Calculated properties

Task: estimate the r2SCAN result for Sr2RuFeO6 [C2/m] (-1% uniaxial strain along [100]).
Answer: σ_uniaxial (tensile > 0) -2.439 GPa

Q: What does r2SCAN give for TaCo [Pnma]?
A: The theoretical E_g is 0.0 eV.

Task: estimate the TM result for Ba2OsCoO6 [Fm-3m] (remark: not the ground state).
Answer: mean atomic volume 13 Å3/atom

Task: estimate the r²SCAN+D3(BJ) result for Sn2PtS3Se3 [P3m1] ((0001) biaxial strain, ε = +0.8%).
Answer: energy relative to the unstrained structure 1.437 meV/atom and average in-plane normal stress (+ tensile, − compressive) 1.266 GPa

Task: estimate the OFR2 result for HfZrI4Cl2 [C2] ((001) biaxial strain, ε = +2%) (remark: doubtful).
Answer: average DOS within approximately ±0.2 eV of the Fermi level 0.402 states/eV per atom

Q: What does r2SCAN give for Ni2AuSn4 [R-3m] (under 8 GPa pressure)?
A: The theoretical E_g is 0.0 eV.

Q: What does PBEsol give for Ge3Sn3S4Se2 [C2/m]?
A: The crystallographic density D_x is 5.380 g/cm3, the mean distance to the closest neighbouring atom is 2.738 Å, the cell parameter a is 17.37 Å, the b lattice parameter is 3.958 Å, the c lattice constant is 7.959 Å and the β (conventional cell) is 104.0 degrees.

Task: estimate the r²SCAN+D3(BJ) result for NbMo2Se4Te2 [P-6m2] (+1.6% strain applied along the [11-20] axis) (remark: doubtful).
Answer: net magnetic moment μ 0.1 μB per atom